Calculated properties

SiH3(NMe2) adsorbed on zinc-blende ZnS(110), with one H2S for each top Zn, a third of them split into SH and H, coverage 0.82 per nm², reacted: SiC2H10N (with H from the surface, unbound); r2SCAN+rVV10 (remark: not checked against measurements; the surface is metastable, as it has a lower form; other products may be lower); adsorption energy with surface reaction, referenced to the gas-phase molecule (exothermic negative): -0.88 eV
a free-standing (101) film of 4 cation layers cut from polar orthorhombic (Pca21) HfO2, polar axis c, with 1 × (F⁻ added on the positive face and O replaced by F on the negative face) per 36 Å² cell; r2SCAN on r2SCAN+rVV10 geometries (remark: not checked against measurements; the bare film is only metastable); energy change relative to the clean slab per surface charge pair added, with HF uptake and H$_2$O release (negative if favourable): -3.755 eV
unpassivated (10-10) face of wurtzite ZnO, ordered monolayer of the sulfonic acid C4H10O3S (R-SO3H → RSO3* + H*, R = butyl, H* on a surface anion), coverage 2.98 molecules nm⁻², 1 per surface cell; rev-vdW-DF2 (remark: this kind of calculation missed its lab check; such tilts were far too large); chain tilt with respect to the substrate normal: 59 deg
the gas-phase ligand exchange ScBr3 + SiCl(CH3)3 → ScBr2Cl + SiBr(CH3)3; ωB97M-V//ωB97X-D3(BJ) (remark: not checked against measurements); ΔH$_r$(T = 298 K): 3.8 kJ/mol; Gibbs free energy change for the reaction at 100 °C and 1 bar: -0.4 kJ/mol; Gibbs free energy change for the reaction at 200 °C and 1 bar: -1.6 kJ/mol; Gibbs free energy change for the reaction at 300 °C and 1 bar: -2.8 kJ/mol; Gibbs free energy change for the reaction at 400 °C and 1 bar: -4.1 kJ/mol
zincblende GaAs, boron–hydrogen defect pair (B$_{\mathrm{Ga}}$–H$_{\mathrm{i}}$), charge +1, Cs symmetry, local vibrational mode: the highest of 6, mainly a stretch of As-H; r²SCAN (remark: the structure may be metastable in r2SCAN; rough, as the stretch pulls hard on its neighbours); deuterium isotopic shift Δν in the harmonic approximation (D substituted for the defect H): -582.2 1/cm; ratio of harmonic wavenumbers before and after replacing the H atom in the defect with deuterium: 1.407
a Ga dangling bond (backed by two As and one O) near the interface of Al2O3 on cation-terminated In0.5Ga0.5As(001), 0.5 Å into the In0.5Ga0.5As from interface 1, the upper cation-terminated (001) face of In0.5Ga0.5As against Al2O3, total charge 0, reaction: among the atoms of Ga• + HCl, a step that breaks As-In, In-O, O-Al and Cl-H and forms In-O, In-Cl, Ga-H and Al-O; LC-ωPBE + transition-state theory with a kT/h prefactor (remark: one path at one site in one model; a more direct path may be much lower; not checked against measurements); log10 of the reverse-reaction rate per second with zero-point vibrational energy correction, 125 °C: -2.7; log10 of the reverse-reaction rate per second with zero-point vibrational energy correction, 400 °C: 3.9
amorphous In-Ga-Zn oxide (In:Ga:Zn = 3:2:1), O atom (bonded to 3 In at 2.04 to 2.10 Å), defect-free, quenched sample 5; LAK on r2SCAN geometries (remark: such values missed their lab check; a learned potential made the glass); ¹⁷O quadrupole coupling C_Q (eQV_zz/h): 4.93 MHz
Pt adatom on W(211); transition-state theory on PBEsol (remark: the same calculation in r2SCAN+rVV10 missed its lab check on barriers); per-path rate constant for hopping in the lowest-barrier direction at 25 °C: 25000 s⁻¹; per-path rate constant for hopping in the lowest-barrier direction at 100 °C: 870000 s⁻¹; per-path rate constant for hopping in the lowest-barrier direction at 250 °C: 5e+07 s⁻¹; per-path rate constant for hopping in the lowest-barrier direction at 400 °C: 4.7e+08 s⁻¹
HCOOH* → CHOH* + O* on Ru(10-15) precovered with 5.9 C$_2$H$_5$/nm², surface cell area 1.35 nm²; rev-vdW-DF2 (remark: this method missed its lab check on clean surfaces' barriers; the layer rearranges into a higher form than its reference, and a lower one may exist; the layer rearranges into a lower form than its reference; the layer has a lower arrangement that the search missed; the search may have missed a lower arrangement of the layer); reverse activation barrier from the separately adsorbed products: 1.62 eV
reaction SiH3CH3* → CH3* + SiH3* on Si-terminated PtSi(011) (axes b < a < c) precovered with 4.4 PF3 per nm², surface cell area 1.58 nm²; rev-vdW-DF2 (remark: not checked against measurements; the layer rearranges into a lower form than its reference; an adsorbed state may be short-lived; the search may have missed a lower arrangement of the layer); reaction energy with each species adsorbed separately: -1.11 eV
Si-I, gold–iron defect pair (Au$_{\mathrm{Si}}$–Fe$_{\mathrm{i}}$), charge 0, spin 3/2, about Cs symmetry, nucleus: Si with 3 Si at 2.34 to 2.39 Å, 1 Au at 2.47 Å and 1 Fe at 2.57 Å, 2.57 Å from the atom with the most spin, mean of 2 alike; DD-PBE0 on HSE06 geometries (remark: the isotropic part lacks core polarization); isotropic part of the ²⁹Si hyperfine tensor: 7.74 MHz; axial component b of the ²⁹Si hyperfine tensor (A∥ = a + 2b): 2.72 MHz
Ar grain-boundary diffusion in fcc Rh along the Σ5 (310)[001] symmetric tilt boundary; RPBE (remark: the same calculation in r2SCAN missed its lab check; may depend on the cell's width); activation energy for migration of the Ar interstitial or interstitialcy along [001]: 1.45 eV
reactant complex of the gas-phase reaction Ru(C2H5)Cp(CO)2 + SiF(OH)(OSiH3)2 → Ru(OSiF(OSiH3)2)Cp(CO)2 + C2H6, singlet; second reactant: a molecular model of a silanol beside a fluoride; surface modeled: silica; PBE0-D3(BJ)//ωB97X-D3(BJ) (remark: not checked against measurements); relative enthalpy at 298 K (vs. separated reactants): -26.2 kJ/mol
a single Pt adatom on Pt(111) under 3% of biaxial tension; transition-state theory on r2SCAN+rVV10 with PBEsol's prefactor (remark: not checked against measurements; the slab's magnetism may be an artefact); per-path rate constant for hopping in the lowest-barrier direction at 25 °C: 13000 s⁻¹; per-path rate constant for hopping in the lowest-barrier direction at 100 °C: 590000 s⁻¹; per-path rate constant for hopping in the lowest-barrier direction at 250 °C: 4.7e+07 s⁻¹; per-path rate constant for hopping in the lowest-barrier direction at 400 °C: 5.4e+08 s⁻¹
polar Pca2₁ Hf$_{0.5}$Zr$_{0.5}$O$_2$ containing Ba on 6.25% of cation sites together with compensating O-site vacancies on 3.12% of O sites, ε = 0% (biaxial), (111) film, Hf$_{15}$Zr$_{15}$Ba$_2$O$_{62}$ SQS supercell, uniform P reversal, oxygen moving across the cation planes via a Pbcm structure; LDA (remark: the same calculation in r2SCAN+rVV10 missed its lab check; real films switch at far lower fields); homogeneous-switching coercive field from the path's steepest slope, forward: 19.0 MV/cm; intrinsic coercive field for backward switching, from the steepest slope of the energy path: 17.1 MV/cm
aqueous conversion of [Cu(C2H6O2)(H2O)2]⁺ (distorted T-shaped, singlet, ligand bound by 1 alcohol OH, protonated at alcohol O and coordinated alcohol O) to [Cu(C2H6O2)(H2O)]⁺ (T-shaped, singlet, ligand bound by 2 alcohol OH, protonated at coordinated alcohol O ×2), balanced by liquid water; ligand, in any protonation state: ethylene glycol; r2SCAN-D4/SMD//B3LYP-D4 with no outer waters (remark: not checked against measurements); standard Gibbs free energy change at 25 °C: -1.6 kJ/mol
Ge3≡Ge• dangling bond near the GeO$_2$/Ge(001) interface, 1.5 Å into the Ge from interface 2, total charge 0, reaction: Ge• + H2O → Ge-OH + H; r²SCAN (remark: one path at one site in one model; more than one step, with one saddle converged; not checked against measurements); relative energy of the transition state (zero: separated neutral dangling bond and H$_2$O gas molecule): 1.44 eV
gas-phase dissociation YCl2(NEt2)⁻ (rearranged) → YCl2 + NEt2⁻; ωB97M-V//ωB97X-D3(BJ) (remark: not checked against measurements); dissociation energy at 0 K: 4.07 eV
oxygen-vacancy–nitrogen complex near the interface of o-Hf$_{0.5}$Zr$_{0.5}$O$_2$(100) grown on a-Al$_2$O$_3$, depth in a-Al$_2$O$_3$ = 0.7 Å, relative to interface 1; HISS (remark: one site in one model; a metastable level in HSE06; the defect moves or rebonds away from this site; includes a wider rearrangement of the stack; the same calculation in HSE06 missed its lab check); position of the +3/+2 level above the valence-band top of orthorhombic Hf$_{0.5}$Zr$_{0.5}$O$_2$: 2.06 eV; position of the +1/0 level above the valence-band top of orthorhombic Hf$_{0.5}$Zr$_{0.5}$O$_2$: 3.43 eV
clean β-Ga$_2$O$_3$(010) surface, C atom (in C4H12NSi; bonded to 3 H and N; 2.3 Å above the adsorbate-free surface's top heavy atom) of reacted SiMe2(NMe2)2 (split into C4H12NSi (on Ga and O) and C2H6N (on Ga)), at a coverage of 0.73/nm²; PBEsol ΔSCF on r2SCAN+rVV10 geometries (remark: its lab check passed, but had no case like this; the surface is metastable, as it has a lower form; other products may be lower); E$_B$(C 1s) (adsorbate-free surface E$_{vac}$ = 0, calibrated to one experimental line): 291.27 eV
tetragonal LaSi$_2$ (I4$_1$/amd), nitrogen–vacancy defect pair (N$_{\mathrm{i}}$–Vac$_{\mathrm{Si}}$), in a hole beside the vacant site; RPBE (remark: not checked against measurements); E$_f$ − E$_f$,min for N sites, La-rich limit bounded by zero native defect formation energy: 0.00 eV; E$_f$ − E$_f$,min for N sites, Si-rich limit bounded by zero native defect formation energy: 0.75 eV; ΔE$_f$ relative to the most stable N site (midpoint chemical potentials): 0.07 eV
low-cristobalite SiO$_2$ (101) facet terminated by single silanols at 4.9/nm², O atom (in C2H7O3Si; bonded to 2 O) of the adsorbed product of the step O-SiHMe2* + O3 → O-SiMe2(OOOH)* (earlier: SiH2Me2 binds at O-H and loses H as H2), at a coverage of 0.61/nm²; HSE06 ΔSCF on r2SCAN+rVV10 geometries (remark: not checked against measurements; the product may have lower forms; less sure, as electrons probably drifted into a level that the hole pulls down); core-level O 1s binding-energy shift relative to O bonded to 2 O in gaseous O$_3$: -6.69 eV
otherwise clean Si0.25Ge0.75(001)-2×1, band of the Si-Cl stretch of Cl bonded to Si (one mode per cell) at the reacting site before the step Cl* + H* → HCl(g) (at neighbouring atoms of two dimers in one row (Si-Cl and Si-H)), cell area 2.5 nm²; rev-vdW-DF2; average length of the stretching bonds: 2.118 Å
gaseous AlMe(OH), name: hydroxo(methyl)aluminium; G0W0@ωB97X-D3(BJ)//ωB97X-D3(BJ) (remark: not checked against measurements); binding energy of the occupied level numbered 7 from the HOMO, degenerate sets counted once: 14.1 eV; binding energy of the occupied level numbered 8 from the HOMO, degenerate sets counted once: 17.1 eV; binding energy of the occupied level numbered 9 from the HOMO, degenerate sets counted once: 22.1 eV; binding energy of the occupied level numbered 10 from the HOMO, degenerate sets counted once: 30.3 eV
Cl_O defect in a-In-Zn-O (In/Zn = 2/1), O site originally coordinated by four In atoms at 2.07, 2.15, 2.23 and 2.52 Å; HSE06 (remark: a learned potential made the glass; not checked against measurements; one site in one model; includes a lasting rearrangement of the glass); Fermi level, counted upwards from the conduction band minimum, at which the ion takes two electrons and parts into a neutral O vacancy and a distant ion (charge +1): 0.68 eV
fluorinated anatase TiO$_2$(101) carrying 5.2 on-top (terminal) and 5.2 bridging F per square nanometre, etch step *TiF + *O + HF(g) + H2O(g) → *TiF-F + *O-H + H2O(g), where F is shared with Ti (HF splitting its H-F bond over TiF and O, with H2O as the proton's relay), at a site with one Ti that starts bonded to O at 1.86, O at 1.93, O at 1.93, O at 1.96, O at 2.00 and F at 1.98 Å, 1.16 nm² cell; r2SCAN+rVV10 (remark: not checked against measurements; a barrierless path may exist; a higher saddle may lie on the way; the saddle covers only a later part of the step); energy barrier measured from the path's initial state: 0.67 eV; transition-state energy minus the sum of the isolated reactant energies: -0.40 eV; overall reaction barrier, taken as the greatest climb from any state to a later one on the energy profile including desorption: 1.47 eV
a free-standing (001) film of 6 cation layers cut from polar orthorhombic (Pca21) ZrO2, polar axis c, 1×2 cell, with 2 × (OH⁻ added on the positive face and H⁺ added on the negative face), doped with 2 Sc for Zr and 1 O vacancy per 53 Å² cell, dopants in the outermost cation layer at the polarization's positive face; one-shot HSE06 on r2SCAN+rVV10 orbitals and geometries (remark: not checked against measurements; includes a lasting rearrangement of the host); E$_{sol}$(Sc), bixbyite Sc$_2$O$_3$ consumed, monoclinic ZrO$_2$ released: 0.017 eV per Sc
Ge(111), with one H on each top Ge atom, after adsorbing 0.8 O per nm², reaction O(g) → O(surface), 1.25 nm² cell; rev-vdW-DF2//r2SCAN+rVV10 (remark: r2SCAN+rVV10 missed its lab check on metals); mean ΔE$_{rxn}$ from zero up to this coverage: -5.57 eV
bare Mo(110), band of the symmetric N-C stretch of CH3 bonded to N (one mode per cell) at the reacting site after the step SiMe3(NMe2) → SiMe3* + NMe2*, 1.1 nm² cell; PBEsol (remark: not checked against measurements; the product may have lower forms); IR intensity per cell from the dynamic dipole normal to the surface: 4.8 km/mol
reaction Cu(dmap)2* → Cu(CH3N(CH3)CH2C(CH3)O)(dmap)* + H* on Al-terminated θ-CuAl2(001), dmap: 1-dimethylamino-2-propoxide; RPBE//rev-vdW-DF2 (remark: this method puts whole depositions too far uphill; a bond is so stretched that an adsorbate may be little more than its pieces); reaction energy with each species adsorbed separately: 0.36 eV
SiH$_3$Cl* → SiH$_3$* + Cl* on Si-terminated C54-TiSi$_2$(111) with preadsorbed N(CH$_3$)$_2$ at 3.7 nm⁻², surface cell area 1.36 nm²; harmonic transition-state theory on optB88-vdW//rev-vdW-DF2 (remark: the same calculation in rev-vdW-DF2 missed its lab check on clean surfaces' barriers; an adsorbed state may be short-lived; it may split as it lands; the layer rearranges into a higher form than its reference, and a lower one may exist); log10(k$_1$/s⁻¹), forward step, T = 200 °C: 2.1; log10(k$_1$/s⁻¹), forward step, T = 300 °C: 3.6; log10(k$_1$/s⁻¹), forward step, T = 400 °C: 4.6
P substituting for Si at the coincidence interface of Pnma NiSi(010) with two sheets of graphene, substitution at the most open Si site, coverage one solute per 1.13 nm², 4:21 surface-cell coincidence, twist 12.6°, graphene strained 2.4%/1%; r2SCAN+rVV10 (remark: not checked against measurements; an idealized interface, with no sites tried inside the graphene); impurity segregation energy with respect to a substitutional lattice site in bulk NiSi (negative if bound): -0.74 eV